First-principles data

At the r2SCAN+rVV10 level, a free-standing (100) film of 7 cation layers cut from polar orthorhombic (Pca21) ZrO2 (polar axis c, bare) (remark: not checked against measurements) shows a surface energy (mean of both faces) of 1.77 J m-2, a total energy relative to the bulk m-phase (P21/c) of 441.0 meV per cation, a ΔE_bulk of the parent phase relative to the m-phase (P21/c) of 34.8 meV per cation and an absolute vacuum-level difference between the two surfaces of 0.01 eV.
According to r2SCAN on r2SCAN+rVV10 geometries, an isolated slab with 5 metal-atom layers built from bulk antipolar Pbca HfO₂ in the (010) orientation (hkl relative to a 10.0 Å × 5.2 Å × 5.0 Å cell, unpassivated) (remark: not checked against measurements) has a surface energy (mean of both faces) of 1.96 J m-2, a total energy relative to the bulk m-phase (P21/c) of 658.2 meV per cation, a ΔE_bulk of the parent phase relative to the m-phase (P21/c) of 44.1 meV per cation and an absolute vacuum-level difference between the two surfaces of 0.00 eV.